tetragonal CuBe (space group P4/nmm) by PBEsol → calculated density 6.33 g/cm³, signed distance to the hull of all other phases (positive above) 72 meV per atom, DOS(EF) 0.25 per eV per atom
orthorhombic MgPo2 (space group Pnnm) by r2SCAN → calculated density 7.25 g/cm³, signed distance to the hull of all other phases (positive above) 69 meV per atom, cohesive energy of the solid 2.48 eV per atom